DFT results

We ran DFT (PBE) on B$_2$InN$_7$Sc$_4$ (Cm, no. 8) (under biaxial strain of -1% in the (001) plane) and found that its harmonic average of the effective mass of holes over crystal directions is 0.597 m0, its E$_{strained}$ − E$_{unstrained}$ is 1.915 meV per atom and its average in-plane stress (tensile positive) is -2.445 GPa. We ran rSCAN on CO$_4$Si (P2$_1$, no. 4) (remark: doubtful) and found that its harmonic average of the effective mass of holes over crystal directions is 2.649 m0. We ran GFN1-xTB (tight binding) on a two-dimensional crystal of ordered MoSe$_{0.5}$S$_{1.5}$ (uniaxial strain of +2.4% parallel to the shortest primitive vector) and found that its harmonic average of the effective mass of holes over crystal directions is 1.231 m0, its E$_{strained}$ − E$_{unstrained}$ is 4.105 meV per atom and its in-plane uniaxial stress (+ tensile, − compressive) is 1.696 N/m. We ran rSCAN on cubic strontium hafnate (under 4 GPa pressure) (remark: doubtful) and found that its harmonic average of the effective mass of holes over crystal directions is 1.225 m0. When Ga4Al2P3As3 (Pm) is calculated with DFT (PBEsol), the harmonic average of the effective mass of holes over crystal directions is 0.172 m0, the Hill shear modulus is 45.90 GPa, the Hill-averaged Young's modulus is 115.0 GPa, the Voigt-Reuss-Hill Poisson ratio ν$_{VRH}$ is 0.253 and the empirically predicted hardness H$_V$ is 6.931 GPa. When ordered Sn$_{0.5}$Ge$_{0.25}$Si$_{0.25}$O$_2$ (R3m, no. 160) is calculated with DFT (r2SCAN) (remark: doubtful), the harmonic average of the effective mass of holes over crystal directions is 2.856 m0. We ran DFT (PBE) on ordered Sn$_{0.5}$Ge$_{0.5}$O$_2$ (Cmmm, no. 65) (under biaxial strain of -1.5% in the (010) plane) and found that its harmonic average of the effective mass of holes over crystal directions is 1.411 m0, its E$_{strained}$ − E$_{unstrained}$ is 9.811 meV per atom and its average in-plane stress (tensile positive) is -9.250 GPa. When La$_2$LuO$_7$Ta (Cmmm, no. 65) is calculated with RPBE (remark: doubtful), the harmonic average of the effective mass of holes over crystal directions is 1.491 m0. We ran DFT (r2SCAN) on sodium lanthanum titanate (Pmm2, no. 25) (remark: doubtful) and found that its harmonic average of the effective mass of holes over crystal directions is 1.385 m0. We ran DFT (PBE) on rutile SnO2 (P42/mnm) (-3% uniaxial strain along [001]) and found that its harmonic average of the effective mass of holes over crystal directions is 1.452 m0, its E$_{strained}$ − E$_{unstrained}$ is 11.16 meV per atom and its uniaxial tensile stress (negative in compression) is -9.484 GPa. We ran DFT (PBE) on YTaO4 (Cmmm) and found that its harmonic average of the effective mass of holes over crystal directions is 2.353 m0. We ran PBE+D3 on BaCaF2Cl2 (P4mm) and found that its harmonic average of the effective mass of holes over crystal directions is 1.457 m0. We ran vdW-DF-cx on Bi$_4$GeTe$_7$ (P$\bar{3}$m1, no. 164) (+3% (0001) biaxial strain, out-of-plane dimension fixed) and found that its harmonic average of the effective mass of holes over crystal directions is 0.112 m0, its E$_{strained}$ − E$_{unstrained}$ is 17.51 meV per atom and its average in-plane stress (tensile positive) is 2.527 GPa. We ran DFT (PBEsol) on La$_3$O$_6$Y (Pm, no. 6) (under biaxial strain of -0.5% in the (001) plane) (remark: doubtful) and found that its harmonic average of the effective mass of holes over crystal directions is 1.626 m0. When InN$_3$ScY (Pm, no. 6) is calculated with DFT (r2SCAN) (remark: doubtful), the harmonic average of the effective mass of holes over crystal directions is 0.652 m0. When N$_2$O$_3$Ti$_3$ (Cm, no. 8) (under biaxial strain of +0.5% in the (010) plane) is calculated with DFT (r2SCAN), the harmonic average of the effective mass of holes over crystal directions is 1.037 m0, the E$_{strained}$ − E$_{unstrained}$ is 0.451 meV per atom and the average in-plane stress (tensile positive) is 1.564 GPa.